crystal & symmetry & case & functional & remark & result \\
\hline
CuTi$_8$Sn$_7$F$_{48}$ & P4/mmm & - & r²SCAN & - & magnetization M 0.00 μB/atom \\
YHf$_3$N$_5$ & Cmcm & - & GGA-PBEsol & - & ρ$_{calc}$ 10.40 g cm⁻³; decomposition energy (negative if stable) -19 meV/atom \\
Ba$_4$Fe$_2$Hf$_2$O$_{11}$ & P4/mmm & - & r²SCAN & - & magnetization M 0.00 μB/atom \\
KNa$_2$Cu$_2$AgP$_2$ & C2/m & temperature: 700, phases: crystal & r²SCAN & - & volume of the crystal at 700 K from ab initio molecular dynamics 21.91 Å3/atom \\
Tl$_4$S$_3$ & Pnma & - & r²SCAN & - & formation energy per atom -0.36 eV per atom \\
BiScS$_3$ & Pnma & - & HSE06+D3 & - & calculated direct gap E$_g$^dir 2.17 eV; calculated energy gap including spin-orbit interaction 1.78 eV; ρ$_{calc}$ 5.26 g cm⁻³; decomposition energy (negative if stable) 6 meV/atom \\
Ge$_2$Si$_5$H$_2$ & Pm & - & r2SCAN+D4 & - & shear elastic modulus 17 GPa; Young modulus 41 GPa \\
Rb$_2$LiCuMg$_2$Te$_4$ & C222 & - & r2SCAN+rVV10 & - & volume per atom 30.4 Å3/atom \\
(0001)-oriented NaLuPt$_6$Ag$_2$B$_2$ surface & P6/mmm & sites: 1 & RPA, on RPBE's structures & - & ΔE_S* (RPA) -1.01 eV \\
Pa$_2$CuAu$_3$ & Imm2 & - & r²SCAN & - & shear elastic modulus 60 GPa; Young modulus 157 GPa \\
Sr$_7$Cu$_{16}$ZnO$_{24}$ & Pmm2 & - & r2SCAN+U & - & magnetization M 0.00 μB/atom \\
Hf4CN & R-3m & - & r²SCAN & - & formation energy per atom -1.02 eV per atom \\
Ti2GeSi3 & Pmma & - & r²SCAN & - & ρ$_{calc}$ 4.77 g cm⁻³; decomposition energy (negative if stable) 28 meV/atom; atomisation energy per atom 5.04 eV per atom; density of states at the Fermi level 0.23 per eV per atom \\
(0001)-oriented BaMgGeO$_4$ surface & P6$_3$ & - & r²SCAN & may be polar & surface formation energy 1.08 J m-2 \\
Cu$_2$Al$_2$Ge & P-3m1 & - & r²SCAN & - & magnetization M 0.00 μB/atom \\
TaW$_2$Pd & P4/nmm & compare: mixture & LDA & - & calculated Kohn–Sham gap in the local-density approximation (LDA) 0.00 eV \\